formula, method, remark, result
a single Nb adatom on Cu(110), transition-state theory on PBEsol with r2SCAN+rVV10's prefactor, "the same calculation in r2SCAN+rVV10 missed its lab check on barriers; the adatom is metastable, as it's lower once it enters or rearranges the surface; functionals disagree on its spin; the prefactor is assumed, and may be tenfold off", exchange frequency per pathway with a surface atom at 25 °C 1.3e+10 s⁻¹; exchange frequency per pathway with a surface atom at 100 °C 3.6e+10 s⁻¹
single Mo adatom on the Ta(110) surface whose outermost layer is one-quarter Mg, transition-state theory on RPBE with r2SCAN+rVV10's prefactor, "not checked against measurements; the adatom is metastable, as it's lower once it enters or rearranges the surface; the added element's arrangement is assumed; the prefactor is assumed, and may be tenfold off", exchange frequency per pathway with a surface atom at 25 °C 0.84 s⁻¹; exchange frequency per pathway with a surface atom at 100 °C 340 s⁻¹; exchange frequency per pathway with a surface atom at 250 °C 330000 s⁻¹; exchange frequency per pathway with a surface atom at 400 °C 1.5e+07 s⁻¹
single W adatom on the Mo(110) surface whose outermost layer is one-quarter Ge, transition-state theory on r2SCAN+rVV10, "not checked against measurements; the added element's arrangement is assumed; the prefactor is assumed, and may be tenfold off", exchange frequency per pathway with a surface atom at 25 °C 160000 s⁻¹; exchange frequency per pathway with a surface atom at 100 °C 4.3e+06 s⁻¹; exchange frequency per pathway with a surface atom at 250 °C 1.8e+08 s⁻¹; exchange frequency per pathway with a surface atom at 400 °C 1.4e+09 s⁻¹
Ti monomer on W(211), transition-state theory on r2SCAN+rVV10 with PBEsol's prefactor, "this method missed its lab check on barriers; the program warned about an electronic state; the slab's magnetism may be an artefact; the prefactor is assumed, and may be tenfold off", exchange frequency per pathway with a surface atom at 25 °C 3.4e-26 s⁻¹; exchange frequency per pathway with a surface atom at 100 °C 1.5e-18 s⁻¹; exchange frequency per pathway with a surface atom at 250 °C 7.8e-10 s⁻¹; exchange frequency per pathway with a surface atom at 400 °C 5.3e-05 s⁻¹
one adsorbed V atom on an Rh(110) substrate, transition-state theory on PBEsol, "the same calculation in r2SCAN+rVV10 missed its lab check on barriers; the adatom is metastable, as it's lower once it enters or rearranges the surface; a lower route may have been missed; functionals disagree on its spin; the prefactor is assumed, and may be tenfold off", exchange frequency per pathway with a surface atom at 25 °C 9.3e+06 s⁻¹; exchange frequency per pathway with a surface atom at 100 °C 1e+08 s⁻¹; exchange frequency per pathway with a surface atom at 250 °C 1.6e+09 s⁻¹; exchange frequency per pathway with a surface atom at 400 °C 7.4e+09 s⁻¹
Nb monomer on Ir(100), transition-state theory on RPBE with r2SCAN+rVV10's prefactor, "the same calculation in r2SCAN+rVV10 missed its lab check on barriers; the prefactor is assumed, and may be tenfold off", exchange frequency per pathway with a surface atom at 25 °C 1.7e-07 s⁻¹; exchange frequency per pathway with a surface atom at 100 °C 0.0012 s⁻¹; exchange frequency per pathway with a surface atom at 250 °C 31 s⁻¹; exchange frequency per pathway with a surface atom at 400 °C 8400 s⁻¹
one Ir adatom on the Au(111) surface biaxially compressed by 1.5%, transition-state theory on r2SCAN+rVV10, "not checked against measurements; functionals disagree on its spin; the prefactor is assumed, and may be tenfold off", exchange frequency per pathway with a surface atom at 25 °C 37 s⁻¹; exchange frequency per pathway with a surface atom at 100 °C 5300 s⁻¹; exchange frequency per pathway with a surface atom at 250 °C 1.6e+06 s⁻¹; exchange frequency per pathway with a surface atom at 400 °C 3.6e+07 s⁻¹
individual Ag adatom on Al(111) at +3% (tensile) in-plane biaxial strain, transition-state theory on PBEsol with r2SCAN+rVV10's prefactor, "not checked against measurements; the prefactor is assumed, and may be tenfold off", exchange frequency per pathway with a surface atom at 25 °C 190000 s⁻¹; exchange frequency per pathway with a surface atom at 100 °C 4.5e+06 s⁻¹; exchange frequency per pathway with a surface atom at 250 °C 1.7e+08 s⁻¹; exchange frequency per pathway with a surface atom at 400 °C 1.3e+09 s⁻¹
one W adatom on the Pt(111) surface biaxially compressed by 1.5%, transition-state theory on RPBE with r2SCAN+rVV10's prefactor, "not checked against measurements; the prefactor is assumed, and may be tenfold off", exchange frequency per pathway with a surface atom at 25 °C 0.17 s⁻¹; exchange frequency per pathway with a surface atom at 100 °C 86 s⁻¹; exchange frequency per pathway with a surface atom at 250 °C 100000 s⁻¹; exchange frequency per pathway with a surface atom at 400 °C 5.1e+06 s⁻¹
Al monomer on Ag(100), transition-state theory on PBEsol with r2SCAN+rVV10's prefactor, "the same calculation in r2SCAN+rVV10 missed its lab check on barriers; the prefactor is assumed, and may be tenfold off", exchange frequency per pathway with a surface atom at 25 °C 100000 s⁻¹; exchange frequency per pathway with a surface atom at 100 °C 3.8e+06 s⁻¹; exchange frequency per pathway with a surface atom at 250 °C 2.3e+08 s⁻¹; exchange frequency per pathway with a surface atom at 400 °C 2.2e+09 s⁻¹